DFT results

Within r2SCAN, with a core hole, ZnSc9N10 (space group P4/m) is found to have a mean Sc 2p3/2 binding energy with a core hole of 397.85 eV and a range of the Sc 2p3/2 binding energies over the sites of 0.13 eV.

Within r2SCAN, with a core hole, ZnSc$_{15}$N$_{16}$ (space group Im$\bar{3}$m) (element: Sc) is found to have a mean Sc 2p3/2 binding energy with a core hole of 397.83 eV and a range of the Sc 2p3/2 binding energies over the sites of 0.20 eV.